Relaxed structures from a DFT study of Pt at the coincidence interface of Cu(111) with Ti-terminated TiN(111)

They can include metastable forms and reference structures, such as a clean host or a free molecule. Learned potentials proposed many of the starting structures, and made any amorphous part.

A periodic cell (Cu83N27PtTi36), relaxed in r2SCAN with the first 30 atoms held:
147
Lattice="7.5849 4.3791 0 -7.5849 4.3791 0 0 0 24.2582" pbc="T T T"
N 0.834 1.48 19.421
N -1.695 2.94 19.379
N 3.362 2.94 19.379
N -4.223 4.399 19.422
N 0.834 4.399 19.422
N 5.89 4.399 19.422
N -1.695 5.859 19.421
N 3.362 5.859 19.421
N 0.834 7.319 19.379
Ti -2.522 1.507 20.564
Ti 2.535 1.507 20.564
Ti -0.041 2.94 20.564
Ti 5.016 2.94 20.564
Ti -2.522 4.372 20.564
Ti 2.535 4.372 20.564
Ti 0.006 5.886 20.564
Ti 2.488 7.319 20.564
Ti 0.006 8.751 20.564
Cu -0.501 0.865 22.843
Cu -4.088 2.943 22.843
Cu -1.695 2.94 22.771
Cu 0.969 2.943 22.843
Cu 3.362 2.94 22.771
Cu -5.552 5.01 22.843
Cu -0.495 5.01 22.843
Cu 4.561 5.01 22.843
Cu -3.029 5.244 22.843
Cu 2.027 5.244 22.843
Cu -1.56 7.322 22.843
Cu 0.834 7.319 22.771
Cu -2.932 2.186 0.648
Cu -0.417 2.239 0.649
Cu 2.125 2.186 0.649
Cu -6.777 4.39 0.65
Cu -1.72 4.39 0.65
Cu -2.946 6.618 0.649
Cu -0.404 6.565 0.648
Cu 2.111 6.618 0.649
Cu -4.219 4.398 0.654
Cu 0.839 4.399 0.654
Cu 3.336 4.39 0.65
Cu 5.895 4.398 0.654
Cu -1.682 1.477 2.709
Cu 0.841 1.476 2.704
Cu -5.482 3.672 2.711
Cu -2.955 3.662 2.71
Cu -0.425 3.672 2.709
Cu 2.102 3.662 2.711
Cu 4.631 3.672 2.711
Cu -4.21 5.857 2.711
Cu -1.687 5.856 2.704
Cu 0.847 5.858 2.71
Cu 3.37 5.856 2.704
Cu -0.426 8.04 2.711
Cu -0.419 0.747 4.766
Cu -4.21 2.938 4.766
Cu -1.682 2.938 4.764
Cu 0.845 2.936 4.769
Cu 3.375 2.938 4.768
Cu -5.474 5.129 4.768
Cu -2.945 5.126 4.768
Cu -0.417 5.126 4.765
Cu 2.111 5.125 4.768
Cu 4.639 5.128 4.768
Cu -1.684 7.315 4.769
Cu 0.846 7.317 4.768
Cu -2.943 2.212 6.824
Cu -0.416 2.203 6.823
Cu 2.114 2.214 6.827
Cu -6.733 4.399 6.821
Cu -4.207 4.399 6.833
Cu -1.672 4.396 6.823
Cu 0.854 4.396 6.833
Cu 3.386 4.395 6.829
Cu 5.906 4.394 6.834
Cu -2.946 6.582 6.828
Cu -0.414 6.586 6.821
Cu 2.117 6.585 6.822
Cu -1.696 1.476 8.882
Cu 0.859 1.479 8.874
Cu -5.471 3.647 8.88
Cu -0.4 3.644 8.882
Cu 4.652 3.636 8.897
Cu -2.928 3.686 8.882
Cu 2.14 3.684 8.897
Cu -4.229 5.866 8.895
Cu -1.676 5.858 8.876
Cu 0.843 5.868 8.877
Cu 3.383 5.853 8.876
Cu -0.392 8.048 8.88
Cu -0.416 0.771 10.92
Cu -4.173 2.94 10.93
Cu -0.41 5.1 10.92
Cu 0.988 2.93 10.969
Cu -5.517 5.033 10.962
Cu 4.587 5.013 10.961
Cu -2.99 5.246 10.959
Cu 2.077 5.226 10.963
Cu -1.559 7.31 10.971
Cu 3.384 2.937 11.069
Cu 0.857 7.316 11.061
Pt -1.672 2.937 11.167
Ti -2.526 1.502 13.267
Ti 2.536 1.506 13.269
Ti -0.032 2.934 13.267
Ti 5.018 2.936 13.27
Ti -2.521 4.374 13.265
Ti 2.538 4.366 13.268
Ti 0.01 5.89 13.268
Ti 2.484 7.314 13.27
Ti 0.012 8.741 13.268
N -0.844 1.466 14.421
N -3.392 2.938 14.423
N 1.674 2.937 14.431
N -5.901 4.407 14.426
N -0.844 4.408 14.421
N 4.208 4.4 14.429
N 1.683 5.846 14.426
N -3.377 5.853 14.43
N -0.862 7.317 14.428
Ti 0.835 1.477 15.647
Ti -1.693 2.939 15.643
Ti -4.221 4.397 15.645
Ti 0.835 4.399 15.645
Ti 5.892 4.399 15.645
Ti -1.692 5.857 15.647
Ti 3.363 5.858 15.646
Ti 3.363 2.939 15.651
Ti 0.835 7.318 15.651
N -0.009 0.019 16.917
N -2.536 1.479 16.916
N 2.52 1.478 16.916
N -5.065 2.938 16.917
N -0.009 2.938 16.916
N 5.048 2.939 16.917
N -2.537 4.398 16.916
N 2.52 4.398 16.917
N -0.008 5.857 16.916
Ti -0.85 1.475 18.186
Ti -3.385 2.938 18.185
Ti 1.671 2.939 18.188
Ti -5.906 4.403 18.186
Ti -0.85 4.402 18.186
Ti 4.207 4.402 18.188
Ti -3.378 5.854 18.188
Ti 1.678 5.854 18.186
Ti -0.857 7.318 18.186

A periodic cell (Cu83N27PtTi36), relaxed in r2SCAN with the first 30 atoms held:
147
Lattice="7.5849 4.3791 0 -7.5849 4.3791 0 0 0 24.2582" pbc="T T T"
N 0.834 1.48 19.421
N -1.695 2.94 19.379
N 3.362 2.94 19.379
N -4.223 4.399 19.422
N 0.834 4.399 19.422
N 5.89 4.399 19.422
N -1.695 5.859 19.421
N 3.362 5.859 19.421
N 0.834 7.319 19.379
Ti -2.522 1.507 20.564
Ti 2.535 1.507 20.564
Ti -0.041 2.94 20.564
Ti 5.016 2.94 20.564
Ti -2.522 4.372 20.564
Ti 2.535 4.372 20.564
Ti 0.006 5.886 20.564
Ti 2.488 7.319 20.564
Ti 0.006 8.751 20.564
Cu -0.501 0.865 22.843
Cu -4.088 2.943 22.843
Cu -1.695 2.94 22.771
Cu 0.969 2.943 22.843
Cu 3.362 2.94 22.771
Cu -5.552 5.01 22.843
Cu -0.495 5.01 22.843
Cu 4.561 5.01 22.843
Cu -3.029 5.244 22.843
Cu 2.027 5.244 22.843
Cu -1.56 7.322 22.843
Cu 0.834 7.319 22.771
Cu -2.925 2.184 0.648
Cu -0.41 2.236 0.649
Cu 2.132 2.184 0.649
Cu -0.397 6.563 0.649
Cu 2.118 6.615 0.65
Cu -6.77 4.387 0.651
Cu -4.211 4.396 0.655
Cu -1.714 4.388 0.652
Cu 0.845 4.396 0.654
Cu 3.344 4.388 0.651
Cu 5.901 4.396 0.654
Cu -2.939 6.615 0.65
Cu -1.668 1.473 2.71
Cu 0.855 1.472 2.705
Cu -5.468 3.667 2.713
Cu -2.942 3.656 2.713
Cu -0.411 3.667 2.711
Cu 2.115 3.657 2.711
Cu 4.644 3.667 2.713
Cu -4.196 5.851 2.711
Cu -1.674 5.851 2.706
Cu 0.859 5.853 2.711
Cu 3.383 5.851 2.704
Cu -0.414 8.036 2.712
Cu -0.397 0.74 4.768
Cu -4.193 2.93 4.771
Cu -1.661 2.931 4.768
Cu 0.865 2.929 4.77
Cu 3.392 2.93 4.768
Cu -5.454 5.121 4.771
Cu -2.927 5.117 4.772
Cu -0.398 5.12 4.767
Cu 2.13 5.118 4.766
Cu 4.66 5.122 4.767
Cu -1.664 7.309 4.771
Cu 0.865 7.31 4.769
Cu -2.916 2.207 6.824
Cu -0.387 2.193 6.83
Cu 2.137 2.203 6.833
Cu -6.703 4.386 6.831
Cu -4.182 4.386 6.839
Cu -1.645 4.386 6.83
Cu 0.877 4.387 6.833
Cu 3.414 4.389 6.821
Cu 5.937 4.388 6.833
Cu -2.921 6.573 6.824
Cu -0.391 6.578 6.825
Cu 2.137 6.569 6.825
Cu -1.672 1.478 8.883
Cu 0.884 1.451 8.888
Cu -5.429 3.615 8.891
Cu -0.37 3.627 8.893
Cu 4.689 3.632 8.885
Cu -2.886 3.675 8.896
Cu 2.184 3.688 8.878
Cu -1.651 5.848 8.875
Cu -4.198 5.853 8.891
Cu 0.855 5.855 8.889
Cu 3.422 5.853 8.873
Cu -0.364 8.04 8.887
Cu -0.463 0.791 10.938
Cu -0.462 5.045 10.945
Cu 2.125 5.263 10.949
Cu -4.044 2.914 10.978
Cu -5.456 4.958 10.961
Cu 4.633 5.027 10.953
Cu -2.95 5.199 10.953
Cu -1.531 7.293 10.976
Cu -1.653 2.922 11.059
Pt 1.042 2.908 11.101
Cu 3.519 2.923 11.052
Cu 0.869 7.302 11.061
Ti -2.532 1.505 13.268
Ti 2.526 1.518 13.255
Ti -0.055 2.939 13.288
Ti 5.023 2.937 13.27
Ti -2.528 4.37 13.27
Ti 2.529 4.359 13.256
Ti 0.007 5.887 13.261
Ti 2.491 7.316 13.262
Ti 0.012 8.746 13.262
N -0.853 1.462 14.428
N -3.394 2.938 14.427
N 1.664 2.939 14.445
N -5.902 4.41 14.418
N -0.853 4.415 14.43
N 4.207 4.403 14.421
N 1.682 5.845 14.417
N -3.378 5.852 14.421
N -0.859 7.318 14.421
Ti 0.831 1.474 15.646
Ti -4.226 4.401 15.638
Ti 0.831 4.404 15.646
Ti 5.889 4.396 15.642
Ti -1.695 5.861 15.643
Ti 3.359 5.856 15.64
Ti 0.836 7.318 15.645
Ti -1.699 2.939 15.654
Ti 3.368 2.939 15.655
N -0.01 0.018 16.915
N -2.539 1.478 16.915
N 2.518 1.479 16.915
N -5.066 2.939 16.914
N -0.011 2.939 16.917
N 5.046 2.939 16.918
N -2.54 4.4 16.915
N 2.518 4.399 16.915
N -0.009 5.86 16.915
Ti -0.851 1.475 18.188
Ti -3.387 2.939 18.186
Ti 1.67 2.939 18.185
Ti -5.906 4.403 18.186
Ti -0.85 4.403 18.187
Ti 4.206 4.403 18.187
Ti -3.379 5.854 18.187
Ti 1.678 5.854 18.186
Ti -0.858 7.318 18.185

A periodic cell (Cu83N27PtTi36), relaxed in r2SCAN with the first 30 atoms held:
147
Lattice="7.5849 4.3791 0 -7.5849 4.3791 0 0 0 24.2582" pbc="T T T"
N 0.834 1.48 19.421
N -1.695 2.94 19.379
N 3.362 2.94 19.379
N -4.223 4.399 19.422
N 0.834 4.399 19.422
N 5.89 4.399 19.422
N -1.695 5.859 19.421
N 3.362 5.859 19.421
N 0.834 7.319 19.379
Ti -2.522 1.507 20.564
Ti 2.535 1.507 20.564
Ti -0.041 2.94 20.564
Ti 5.016 2.94 20.564
Ti -2.522 4.372 20.564
Ti 2.535 4.372 20.564
Ti 0.006 5.886 20.564
Ti 2.488 7.319 20.564
Ti 0.006 8.751 20.564
Cu -0.501 0.865 22.843
Cu -4.088 2.943 22.843
Cu -1.695 2.94 22.771
Cu 0.969 2.943 22.843
Cu 3.362 2.94 22.771
Cu -5.552 5.01 22.843
Cu -0.495 5.01 22.843
Cu 4.561 5.01 22.843
Cu -3.029 5.244 22.843
Cu 2.027 5.244 22.843
Cu -1.56 7.322 22.843
Cu 0.834 7.319 22.771
Cu -2.941 2.181 0.649
Cu -0.426 2.234 0.647
Cu 2.115 2.181 0.648
Cu -6.786 4.384 0.649
Cu -1.73 4.385 0.647
Cu 3.329 4.385 0.65
Cu -2.955 6.614 0.649
Cu -0.413 6.56 0.648
Cu 2.103 6.614 0.65
Cu -4.228 4.394 0.655
Cu 0.83 4.394 0.652
Cu 5.886 4.393 0.654
Cu -1.698 1.468 2.707
Cu 0.824 1.466 2.7
Cu -5.499 3.663 2.714
Cu -2.972 3.654 2.708
Cu -0.442 3.663 2.704
Cu 2.087 3.654 2.708
Cu 4.615 3.663 2.714
Cu -4.228 5.849 2.711
Cu -1.705 5.847 2.701
Cu 0.832 5.848 2.707
Cu 3.355 5.848 2.704
Cu -0.443 8.029 2.71
Cu -0.441 0.726 4.761
Cu -4.233 2.928 4.771
Cu -1.707 2.924 4.758
Cu 0.823 2.924 4.758
Cu 3.349 2.927 4.77
Cu -5.501 5.117 4.768
Cu -2.974 5.116 4.765
Cu -0.441 5.117 4.758
Cu 2.093 5.116 4.765
Cu 4.619 5.116 4.769
Cu -1.708 7.299 4.771
Cu 0.824 7.299 4.769
Cu -2.978 2.195 6.827
Cu -0.446 2.157 6.791
Cu 2.082 2.197 6.829
Cu -6.759 4.372 6.825
Cu -4.246 4.386 6.835
Cu -1.722 4.392 6.797
Cu 0.839 4.393 6.804
Cu 3.36 4.382 6.83
Cu 5.875 4.372 6.834
Cu -2.981 6.57 6.831
Cu -0.447 6.576 6.83
Cu 2.087 6.57 6.83
Cu -1.763 1.43 8.9
Cu 0.84 1.414 8.892
Cu -5.502 3.619 8.902
Pt -0.442 3.618 8.902
Cu 4.615 3.623 8.904
Cu -3.002 3.668 8.894
Cu 2.137 3.667 8.906
Cu -4.266 5.848 8.904
Cu 3.341 5.836 8.894
Cu -1.731 5.863 8.899
Cu 0.803 5.878 8.906
Cu -0.43 8.042 8.9
Cu -0.504 0.831 10.97
Cu -4.12 2.9 10.969
Cu 0.973 2.891 10.997
Cu -5.559 4.987 10.983
Cu -0.522 5.013 11.039
Cu 4.544 5.003 10.984
Cu -3.044 5.209 10.977
Cu 2.018 5.21 10.976
Cu -1.585 7.297 10.972
Cu -1.718 2.91 11.094
Cu 3.367 2.919 11.069
Cu 0.819 7.296 11.074
Ti -2.517 1.505 13.271
Ti 2.537 1.508 13.264
Ti -0.039 2.942 13.266
Ti 5.02 2.936 13.266
Ti -7.569 4.371 13.264
Ti -2.511 4.371 13.271
Ti 2.544 4.369 13.266
Ti 0.014 5.89 13.285
Ti 2.492 7.317 13.264
N -0.842 1.471 14.424
N -3.386 2.939 14.424
N 1.67 2.939 14.425
N -5.898 4.408 14.424
N -0.841 4.409 14.432
N 4.215 4.405 14.426
N -3.371 5.849 14.424
N 1.69 5.849 14.427
N -0.859 7.321 14.427
Ti 0.838 1.48 15.642
Ti 3.367 2.939 15.649
Ti -4.219 4.399 15.641
Ti 0.839 4.399 15.645
Ti 5.895 4.399 15.643
Ti -1.692 5.86 15.647
Ti 3.366 5.859 15.644
Ti -1.69 2.941 15.651
Ti 0.839 7.32 15.652
N -0.007 0.021 16.916
N -2.534 1.48 16.916
N 2.522 1.48 16.915
N -5.063 2.939 16.916
N -0.007 2.939 16.916
N 5.049 2.94 16.916
N -2.536 4.399 16.916
N 2.522 4.399 16.916
N -0.006 5.859 16.917
Ti -0.849 1.475 18.187
Ti -3.385 2.939 18.187
Ti 1.672 2.939 18.186
Ti -5.905 4.403 18.186
Ti -0.849 4.403 18.187
Ti 4.208 4.403 18.186
Ti -3.378 5.854 18.187
Ti 1.679 5.854 18.187
Ti -0.856 7.318 18.187

A periodic cell (Cu83N27PtTi36), relaxed in r2SCAN with the first 30 atoms held:
147
Lattice="7.5849 4.3791 0 -7.5849 4.3791 0 0 0 24.2582" pbc="T T T"
N 0.834 1.48 19.421
N -1.695 2.94 19.379
N 3.362 2.94 19.379
N -4.223 4.399 19.422
N 0.834 4.399 19.422
N 5.89 4.399 19.422
N -1.695 5.859 19.421
N 3.362 5.859 19.421
N 0.834 7.319 19.379
Ti -2.522 1.507 20.564
Ti 2.535 1.507 20.564
Ti -0.041 2.94 20.564
Ti 5.016 2.94 20.564
Ti -2.522 4.372 20.564
Ti 2.535 4.372 20.564
Ti 0.006 5.886 20.564
Ti 2.488 7.319 20.564
Ti 0.006 8.751 20.564
Cu -0.501 0.865 22.843
Cu -4.088 2.943 22.843
Cu -1.695 2.94 22.771
Cu 0.969 2.943 22.843
Cu 3.362 2.94 22.771
Cu -5.552 5.01 22.843
Cu -0.495 5.01 22.843
Cu 4.561 5.01 22.843
Cu -3.029 5.244 22.843
Cu 2.027 5.244 22.843
Cu -1.56 7.322 22.843
Cu 0.834 7.319 22.771
Cu -2.935 2.187 0.65
Cu -0.42 2.24 0.647
Cu 2.123 2.188 0.647
Cu -6.779 4.39 0.647
Cu -0.406 6.565 0.65
Cu 2.11 6.618 0.649
Cu -4.221 4.399 0.653
Cu -1.723 4.392 0.65
Cu 0.836 4.399 0.653
Cu 3.335 4.392 0.65
Cu 5.893 4.399 0.654
Cu -2.947 6.619 0.65
Cu -1.686 1.48 2.708
Cu 0.838 1.478 2.698
Cu -5.486 3.672 2.708
Cu -2.961 3.664 2.712
Cu -0.43 3.673 2.707
Cu 2.099 3.664 2.708
Cu 4.63 3.675 2.711
Cu -4.213 5.859 2.707
Cu -1.691 5.857 2.709
Cu 0.843 5.856 2.711
Cu 3.366 5.857 2.709
Cu -0.429 8.041 2.708
Cu -0.423 0.748 4.76
Cu -4.22 2.94 4.772
Cu -1.691 2.943 4.765
Cu 0.84 2.941 4.759
Cu 3.375 2.943 4.764
Cu -5.477 5.13 4.758
Cu -2.954 5.131 4.77
Cu -0.423 5.126 4.769
Cu 2.108 5.125 4.772
Cu 4.637 5.133 4.771
Cu -1.684 7.321 4.771
Cu 0.842 7.314 4.764
Cu -2.956 2.218 6.832
Cu -0.443 2.219 6.798
Cu 2.127 2.227 6.798
Cu -6.736 4.375 6.798
Cu -4.212 4.399 6.837
Cu -1.687 4.405 6.827
Cu 0.845 4.401 6.837
Cu 3.383 4.404 6.831
Cu 5.9 4.401 6.837
Cu -2.942 6.59 6.827
Cu -0.422 6.585 6.827
Cu 2.107 6.579 6.831
Cu -1.741 1.49 8.911
Pt 0.845 1.481 8.902
Cu -5.456 3.613 8.911
Cu 4.643 3.644 8.904
Cu -2.929 3.687 8.905
Cu -0.438 3.684 8.897
Cu 2.147 3.715 8.912
Cu -4.188 5.867 8.898
Cu -1.683 5.86 8.892
Cu 0.821 5.866 8.904
Cu 3.373 5.86 8.894
Cu -0.423 8.024 8.899
Cu -0.506 0.858 11.018
Cu -4.076 2.926 10.981
Cu 0.986 2.967 11.02
Cu -5.514 4.993 11.014
Cu -0.479 5.033 10.972
Cu 4.564 5.019 10.976
Cu -2.991 5.235 10.975
Cu 2.059 5.253 10.978
Cu -1.566 7.311 10.978
Cu 3.385 2.932 11.072
Cu -1.68 2.953 11.071
Cu 0.835 7.314 11.071
Ti -2.516 1.505 13.266
Ti 2.537 1.509 13.277
Ti -0.041 2.933 13.278
Ti 5.018 2.935 13.265
Ti -2.518 4.367 13.264
Ti 2.536 4.365 13.267
Ti 0.009 5.885 13.264
Ti 2.489 7.317 13.267
Ti 0.014 8.745 13.278
N -0.846 1.466 14.432
N -3.389 2.937 14.424
N 1.667 2.939 14.433
N -5.899 4.406 14.431
N -0.845 4.406 14.424
N 4.212 4.406 14.423
N -3.373 5.848 14.425
N 1.683 5.847 14.424
N -0.86 7.315 14.426
Ti 0.836 1.478 15.649
Ti -4.22 4.397 15.644
Ti 0.836 4.399 15.644
Ti 5.891 4.397 15.645
Ti -1.693 5.857 15.643
Ti 3.364 5.857 15.641
Ti -1.694 2.938 15.652
Ti 3.365 2.94 15.652
Ti 0.837 7.316 15.652
N -0.009 0.018 16.918
N -2.536 1.478 16.916
N 2.521 1.479 16.917
N -5.064 2.938 16.916
N -0.009 2.939 16.917
N 5.048 2.938 16.916
N -2.536 4.398 16.916
N 2.52 4.398 16.916
N -0.008 5.858 16.916
Ti -0.85 1.475 18.188
Ti -3.385 2.938 18.186
Ti 1.671 2.939 18.187
Ti -5.906 4.403 18.187
Ti -0.849 4.403 18.186
Ti 4.207 4.403 18.187
Ti -3.377 5.854 18.187
Ti 1.679 5.854 18.187
Ti -0.857 7.317 18.187

A periodic cell (Cu84N27PtTi36), relaxed in r2SCAN with the first 30 atoms held:
148
Lattice="7.5849 4.3791 0 -7.5849 4.3791 0 0 0 24.2582" pbc="T T T"
N 0.834 1.48 19.421
N -1.695 2.94 19.379
N 3.362 2.94 19.379
N -4.223 4.399 19.422
N 0.834 4.399 19.422
N 5.89 4.399 19.422
N -1.695 5.859 19.421
N 3.362 5.859 19.421
N 0.834 7.319 19.379
Ti -2.522 1.507 20.564
Ti 2.535 1.507 20.564
Ti -0.041 2.94 20.564
Ti 5.016 2.94 20.564
Ti -2.522 4.372 20.564
Ti 2.535 4.372 20.564
Ti 0.006 5.886 20.564
Ti 2.488 7.319 20.564
Ti 0.006 8.751 20.564
Cu -0.501 0.865 22.843
Cu -4.088 2.943 22.843
Cu -1.695 2.94 22.771
Cu 0.969 2.943 22.843
Cu 3.362 2.94 22.771
Cu -5.552 5.01 22.843
Cu -0.495 5.01 22.843
Cu 4.561 5.01 22.843
Cu -3.029 5.244 22.843
Cu 2.027 5.244 22.843
Cu -1.56 7.322 22.843
Cu 0.834 7.319 22.771
Cu -2.931 2.187 0.634
Cu -0.417 2.241 0.636
Cu 2.125 2.186 0.635
Cu -6.778 4.391 0.637
Cu -4.218 4.4 0.639
Cu -1.722 4.391 0.636
Cu 0.838 4.399 0.639
Cu 3.335 4.391 0.636
Cu 5.895 4.4 0.639
Cu -2.945 6.62 0.636
Cu -0.403 6.565 0.635
Cu 2.112 6.621 0.635
Cu -1.682 1.479 2.684
Cu 0.841 1.479 2.679
Cu -5.48 3.675 2.685
Cu -2.956 3.665 2.684
Cu -0.426 3.674 2.684
Cu 2.1 3.665 2.685
Cu 4.632 3.675 2.684
Cu -4.21 5.86 2.684
Cu -1.687 5.858 2.678
Cu 0.847 5.859 2.683
Cu 3.37 5.859 2.676
Cu -0.426 8.043 2.685
Cu -0.418 0.75 4.732
Cu -4.211 2.939 4.731
Cu -1.687 2.937 4.726
Cu 0.843 2.939 4.732
Cu 3.37 2.946 4.726
Cu -5.476 5.132 4.732
Cu -2.95 5.131 4.73
Cu -0.419 5.129 4.728
Cu 2.11 5.132 4.73
Cu 4.636 5.13 4.731
Cu -1.683 7.321 4.73
Cu 0.849 7.32 4.725
Cu -2.947 2.204 6.785
Cu -0.42 2.216 6.777
Cu 2.12 2.215 6.777
Cu -6.736 4.395 6.777
Cu -4.214 4.391 6.782
Cu -1.68 4.39 6.762
Cu 0.863 4.402 6.78
Cu 3.372 4.41 6.785
Cu 5.9 4.413 6.782
Cu -2.954 6.599 6.763
Cu -0.404 6.597 6.762
Cu 2.122 6.594 6.784
Cu -1.678 5.861 8.732
Cu 0.854 1.482 8.777
Cu -2.937 3.649 8.816
Cu -0.354 3.701 8.818
Cu 4.625 3.68 8.818
Cu -4.206 5.797 8.82
Cu 0.868 5.875 8.813
Cu -0.468 8.084 8.821
Cu -1.686 1.541 8.86
Cu -5.514 3.632 8.861
Cu 2.174 3.653 8.86
Cu 3.38 5.861 8.877
Cu -2.716 4.984 10.827
Cu -0.403 5.399 10.819
Cu -1.922 7.193 10.829
Cu 3.248 2.356 11.041
Cu -3.329 2.528 11.04
Cu -1.121 3.122 11.033
Cu 3.836 4.565 11.04
Cu 2.023 6.094 11.038
Cu 0.407 7.713 11.041
Cu 1.304 3.873 11.087
Cu -4.892 4.26 11.093
Cu 6.117 5.058 11.091
Pt 0.841 1.476 11.296
Ti -0.015 0.022 13.303
Ti -2.542 1.477 13.293
Ti 2.521 1.465 13.303
Ti -5.062 2.929 13.293
Ti 0.004 2.939 13.301
Ti 5.027 2.95 13.258
Ti -2.537 4.368 13.256
Ti 2.527 4.4 13.293
Ti 0.017 5.868 13.255
N -3.378 2.939 14.445
N -0.852 4.411 14.42
N 4.208 4.394 14.445
N -3.364 5.849 14.422
N 1.675 5.855 14.444
N -0.863 7.306 14.422
N -0.854 1.482 14.452
N 1.685 2.937 14.452
N -5.91 4.39 14.453
Ti -1.692 5.856 15.636
Ti 0.835 1.478 15.663
Ti -1.694 2.943 15.661
Ti 3.369 2.936 15.662
Ti -4.215 4.396 15.658
Ti 0.834 4.402 15.657
Ti 5.889 4.393 15.658
Ti 3.364 5.856 15.656
Ti 0.831 7.312 15.662
N -0.01 0.016 16.926
N -2.535 1.479 16.923
N 2.523 1.478 16.926
N -5.067 2.939 16.924
N -0.01 2.94 16.926
N 5.05 2.935 16.922
N -2.535 4.4 16.922
N 2.52 4.396 16.923
N -0.011 5.857 16.922
Ti -0.849 1.475 18.192
Ti -3.385 2.938 18.19
Ti 1.671 2.938 18.191
Ti -5.907 4.403 18.192
Ti -0.85 4.404 18.19
Ti 4.207 4.402 18.19
Ti -3.377 5.853 18.191
Ti 1.679 5.853 18.19
Ti -0.858 7.316 18.19

A periodic cell (Cu84N27PtTi36), relaxed in r2SCAN with the first 30 atoms held:
148
Lattice="7.5849 4.3791 0 -7.5849 4.3791 0 0 0 24.2582" pbc="T T T"
N 0.834 1.48 19.421
N -1.695 2.94 19.379
N 3.362 2.94 19.379
N -4.223 4.399 19.422
N 0.834 4.399 19.422
N 5.89 4.399 19.422
N -1.695 5.859 19.421
N 3.362 5.859 19.421
N 0.834 7.319 19.379
Ti -2.522 1.507 20.564
Ti 2.535 1.507 20.564
Ti -0.041 2.94 20.564
Ti 5.016 2.94 20.564
Ti -2.522 4.372 20.564
Ti 2.535 4.372 20.564
Ti 0.006 5.886 20.564
Ti 2.488 7.319 20.564
Ti 0.006 8.751 20.564
Cu -0.501 0.865 22.843
Cu -4.088 2.943 22.843
Cu -1.695 2.94 22.771
Cu 0.969 2.943 22.843
Cu 3.362 2.94 22.771
Cu -5.552 5.01 22.843
Cu -0.495 5.01 22.843
Cu 4.561 5.01 22.843
Cu -3.029 5.244 22.843
Cu 2.027 5.244 22.843
Cu -1.56 7.322 22.843
Cu 0.834 7.319 22.771
Cu -2.937 2.189 0.637
Cu -0.422 2.244 0.636
Cu 2.121 2.19 0.636
Cu -6.783 4.394 0.636
Cu -4.223 4.402 0.641
Cu -1.728 4.394 0.636
Cu 0.833 4.403 0.638
Cu 3.33 4.395 0.637
Cu 5.89 4.403 0.641
Cu -2.951 6.624 0.636
Cu -0.409 6.569 0.636
Cu 2.106 6.624 0.636
Cu -1.691 1.487 2.687
Cu 0.833 1.485 2.679
Cu -5.492 3.68 2.688
Cu -2.967 3.669 2.689
Cu -0.437 3.681 2.683
Cu 2.091 3.672 2.685
Cu 4.622 3.681 2.685
Cu -4.218 5.865 2.686
Cu -1.698 5.863 2.679
Cu 0.835 5.865 2.684
Cu 3.358 5.865 2.681
Cu -0.436 8.05 2.686
Cu -0.428 0.762 4.73
Cu -4.23 2.947 4.739
Cu -1.698 2.949 4.733
Cu 0.831 2.951 4.727
Cu 3.359 2.951 4.726
Cu -5.485 5.139 4.734
Cu -2.961 5.133 4.737
Cu -0.436 5.135 4.731
Cu 2.09 5.141 4.734
Cu 4.621 5.14 4.731
Cu -1.696 7.325 4.728
Cu 0.83 7.327 4.732
Cu -2.959 2.23 6.779
Cu -0.421 2.235 6.774
Cu 2.091 2.232 6.771
Cu -6.741 4.404 6.774
Cu -4.223 4.407 6.798
Cu -1.691 4.409 6.792
Cu 0.827 4.414 6.793
Cu 3.343 4.418 6.772
Cu 5.895 4.413 6.761
Cu -2.968 6.601 6.767
Cu -0.427 6.585 6.777
Cu 2.09 6.596 6.797
Cu -1.656 1.523 8.778
Cu 0.822 1.454 8.807
Cu 4.59 3.712 8.763
Cu -4.297 5.895 8.807
Cu -1.731 5.905 8.807
Cu 3.402 5.888 8.825
Cu -0.423 8.017 8.778
Cu -5.47 3.625 8.858
Cu -2.92 3.733 8.856
Cu -0.417 3.71 8.885
Cu 2.056 3.684 8.857
Cu 0.846 5.841 8.891
Cu -0.386 0.527 10.831
Cu 4.832 5.292 10.832
Cu -1.893 7.442 10.815
Cu -1.097 2.721 11.025
Cu 3.248 3.637 10.969
Cu -1.299 5.059 11.04
Cu 0.348 6.923 11.026
Cu 1.383 2.13 11.069
Cu -3.393 3.204 11.142
Cu 0.868 4.376 11.084
Cu 2.512 5.994 11.077
Cu -5.652 4.209 11.166
Pt -3.642 5.673 11.235
Ti -2.533 1.497 13.264
Ti 2.512 1.479 13.314
Ti -5.063 2.931 13.31
Ti 0.004 2.947 13.288
Ti 5.024 2.919 13.252
Ti -7.575 4.38 13.261
Ti -2.522 4.39 13.297
Ti 2.507 4.399 13.283
Ti 0.006 5.837 13.282
N -0.846 1.472 14.416
N 4.207 4.399 14.416
N 1.677 5.854 14.449
N -0.856 7.308 14.412
N -3.375 2.935 14.45
N 1.678 2.946 14.457
N -5.911 4.392 14.456
N -0.842 4.395 14.453
N -3.374 5.856 14.471
Ti 5.892 4.394 15.631
Ti 0.832 1.473 15.656
Ti -1.691 2.931 15.658
Ti 3.367 2.947 15.663
Ti -4.221 4.392 15.664
Ti 0.838 4.399 15.663
Ti -1.685 5.861 15.658
Ti 3.37 5.855 15.654
Ti 0.829 7.318 15.659
N -0.012 0.018 16.92
N -2.533 1.474 16.92
N 2.52 1.48 16.925
N -5.066 2.935 16.925
N -0.009 2.936 16.927
N 5.051 2.941 16.919
N -2.533 4.396 16.924
N 2.522 4.398 16.927
N -0.008 5.859 16.928
Ti -0.85 1.473 18.19
Ti -3.384 2.938 18.192
Ti 1.671 2.938 18.194
Ti -5.906 4.402 18.193
Ti -0.849 4.402 18.193
Ti 4.209 4.402 18.189
Ti -3.378 5.854 18.191
Ti 1.679 5.853 18.192
Ti -0.857 7.319 18.19
